With PET-OMat-S (machine-learned potential), we obtain for ScBN₂ in C2/m, no. 12 (-2% uniaxial strain along [100]) a ΔE vs. the undeformed cell of 4.012 meV per atom and a σ (uniaxial, tension positive) of -6.813 GPa.
Calculations on InGaSb2 in P4/mmm (+1% uniaxial strain along [110]) with LDA (VWN) yield an electronic density of states near the Fermi level (within about 0.2 eV) of 0.595 states/eV per atom and a mean magnitude of the group velocity on the Fermi surface of 8.623 10⁵ m/s.
With GGA-PBEsol, we obtain for YPd₂Tl₃ in P6/mmm, no. 191 an electronic density of states near the Fermi level (within about 0.2 eV) of 0.455 states/eV per atom, an arithmetic mean of the Voigt and Reuss shear moduli of 30.42 GPa, an E_Hill of 81.86 GPa, an elastic modulus C11 of 114.0 GPa, an elastic modulus C12 of 67.63 GPa and an elastic modulus C13 of 71.19 GPa.
Calculations on rutile VO2 in P42/mnm (+1.5% shear strain between [001] and [100]) with LDA yield a net spin moment of 0.33 μ_B/atom.
With PET-OMat-S (machine-learned potential), we obtain for K₂AlH₅ in P4/mmm, no. 123 a bulk modulus B0 of 19 GPa.
Calculations on Ga₇AlN₂Sb₆ in R3m, no. 160 with r²SCAN yield an electronic density of states near the Fermi level (within about 0.4 eV) of 0.117 states/eV per atom.
With N12-SX, we obtain for Sc₅CuSe₆S₂ in R3m, no. 160 (+1% biaxial strain in the (0001) plane) a calculated lowest direct bandgap of 1.865 eV.
Calculations on BaLa2Mn2O7 in Cmcm with PBE+U yield an E_form of -3.03 eV atom⁻¹.